First-principles data

PbZnNCl in P3m1 by PBE0 -> computed direct band gap 3.354 eV
B3AlAs2Bi2 in Cm, #8 by PET-OMat-S (machine-learned potential) -> formation enthalpy 0.5 eV atom⁻¹
ordered Hf0.5Zr0.5C in R-3m, #166, at 10 GPa by PBE -> ΔV/V -3.922 %
SnBiSbS4 in I-4m2, #119, at 1 GPa by PET-OMAD-S (machine-learned potential) -> cell volume per atom 24 A^3/atom
Ba2SrTi3O9 in Amm2, -0.75% uniaxial strain along [100] by PBE -> strain energy per atom 0.435 meV per atom, uniaxial normal stress (compression negative) -1.412 GPa
Sr2CoGaO5 in Fmmm, #69 by PBE+U -> highest spin moment of any atom 2.940 μB
AlGaO3 in R-3, #148 by PBEsol -> reciprocal of the direction-averaged inverse hole effective mass 1.610 m0
Mo5B2Si in I4/mcm, at 10 GPa by PBEsol -> density of states N(E) averaged over approximately EF ± 0.4 eV 0.596 states/eV per atom
B2 cesium bromide by PBE0 -> computed Eg 6.5 eV; vs experiment: band gap = 7.3 eV (CsCl type, mostly low-temperature values)
hexagonal lanthanum oxide, -3% biaxial strain in the (0001) plane by r2SCAN -> computed direct band gap 4.401 eV; vs experiment: La2O3 (C-form, Ia-3): optical gap = 5.6 eV (film, onset of strong absorption, UV absorption edge)
ordered PbHf0.5Ti0.5O3 in P4mm, #99, +0.8% biaxial strain in the (001) plane by PBE -> computed Eg 1.7 eV
B3P2Sb in Imm2, #44 by PBE -> unit-cell edge length a 3.371 Å, b-axis lattice constant 10.13 Å, c 4.798 Å, mass density 4.381 g/cc, ⟨dNN⟩ 2.006 Å